Simulation summary

Formula & Space group & Case & measured & Functional & Net magnetic moment [μB per atom] \\
\hline
MnGe & P6/mmm, #191 & in the ferromagnetic phase & MnGe (B20, P213): saturation moment per atom = 0.95 μB (in a saturating field, 5 K, approximate; field-induced technical saturation above about 13 T, helimagnet, magnetization curves) & HSE06 hybrid DFT & 1.93 \\
Mg2MnN3 & P-1 & -2% uniaxial strain along [001] & - & r2SCAN meta-GGA & 0.00 \\